| Formula | System | Method | Remark | Result |
|---|---|---|---|---|
| decomposition of chemisorbed or physisorbed TiHF to surface-bound TiH and F on N/Ti-terminated TiN(100) | - | harmonic transition-state theory on optB88-vdW//rev-vdW-DF2 | the same calculation in rev-vdW-DF2 missed its lab check on barriers | decadic logarithm of the forward rate coefficient in s⁻¹ at 200 °C -4.9; decadic logarithm of the forward rate coefficient in s⁻¹ at 300 °C -1.8; decadic logarithm of the forward rate coefficient in s⁻¹ at 400 °C 0.3; log10 k$_{b}$ (s⁻¹ per site, unit coverages) at 300 °C 10.6 |
| amorphous-phase InGaZnO$_{4}$ | 12 O atoms (those within 4 Å of the defect) at an O vacancy (charge +2; the missing O was bonded to 2 In and 1 Ga; nearest metals In at 2.3 Å, In at 2.5 Å, Ga at 3.0 Å, In at 3.2 Å and Ga at 3.4 Å) | r2SCAN | not checked against measurements; a learned potential made the glass; without the cell's charged background, about 0.2 eV higher per unit of positive charge | average O 1s XPS binding-energy shift (initial-state approximation, referenced to the same atoms without the defect) 0.29 eV |